Simulation summary

When MgMnTe₂ (P3̄m1) is calculated with WC (remark: not the ground state; doubtful: it includes the strain energy of another functional's geometry), the formation enthalpy is -0.37 eV per atom.
We ran PBEsol on Ir₂NiSi₆ (I4/mmm) and found that its formation enthalpy is -0.55 eV per atom.
When HoAgSe2 (I41/amd) is calculated with r²SCAN (remark: doubtful: it includes the strain energy of another functional's geometry), the formation enthalpy is -1.45 eV per atom.
We ran PBE on an ultrathin sheet of VPt₂S₆ and found that its formation enthalpy is -0.45 eV per atom.
When Ta₄WMo₃N₈ (C2/m) is calculated with PBEsol, the formation enthalpy is -0.89 eV per atom.
When InAlO₃ (R3c) is calculated with PBEsol (remark: doubtful: it includes the strain energy of another functional's geometry), the formation enthalpy is -2.31 eV per atom.
We ran PET-OMat-S (machine-learned potential) on a sheet of WMoS2Se2 and found that its formation enthalpy is -0.75 eV per atom.
We ran r²SCAN on Ta₂NbRu₃ (P4/mmm) and found that its formation enthalpy is -0.34 eV per atom.
We ran r²SCAN on MnCo₃ (P4/mmm) (remark: doubtful: it includes the strain energy of another functional's geometry) and found that its formation enthalpy is 0.21 eV per atom.
When CaVSi (P4/nmm) is calculated with PBE (remark: doubtful: it includes the strain energy of another functional's geometry), the formation enthalpy is -0.34 eV per atom.
When Sr2HfTaO6 (I4/m) is calculated with PBEsol, the formation enthalpy is -3.17 eV per atom.
When Rb₃Na₂Br₅ (I4/mmm) is calculated with r²SCAN, the formation enthalpy is -1.94 eV per atom.
We ran PBE on cubic perovskite barium ruthenate (Pm3̄m) and found that its formation enthalpy is -1.74 eV per atom.
We ran PBE on TaNb7P8 (P2/m) (remark: doubtful: it includes the strain energy of another functional's geometry) and found that its formation enthalpy is -0.62 eV per atom.
When InAlPSb (R3m) is calculated with PBEsol, the formation enthalpy is -0.19 eV per atom.
When LiMnF₃ (R3̄) is calculated with PBE (remark: not the ground state), the formation enthalpy is -2.57 eV per atom.
We ran PET-MAD-S 1.6 (machine-learned potential) on wurtzite GaN (P63mc) and found that its formation enthalpy is -0.68 eV per atom. Measurements on it find a formation enthalpy of -160 kJ/mol.
We ran PBEsol on LaYScBiO₆ (Pm) and found that its formation enthalpy is -2.83 eV per atom.
When CrMoN₂ (P6₃/mmc) is calculated with PBEsol (remark: doubtful), the formation enthalpy is -0.66 eV per atom.
We ran PBE on Fe₅Co₈C₄ (Cmmm) and found that its formation enthalpy is 0.21 eV per atom.
We ran PET-OMat-S (machine-learned potential) on W₃MoSe₈ (P6₃/mmc) (remark: doubtful: it includes the strain energy of another functional's geometry) and found that its formation enthalpy is -0.56 eV per atom.
When LuYO₂F₂ (R3m) is calculated with r²SCAN (remark: doubtful: it includes the strain energy of another functional's geometry), the formation enthalpy is -4.18 eV per atom.
We ran r²SCAN on rhombohedral BaTiO3 (R3m) and found that its formation enthalpy is -3.41 eV per atom. Experimentally, BaTiO3 (P4mm) has a formation enthalpy of -1659.8 kJ/mol (298 K).
We ran PET-OMat-S (machine-learned potential) on ZrTi3Si3Ge (Pm) and found that its formation enthalpy is -0.74 eV per atom.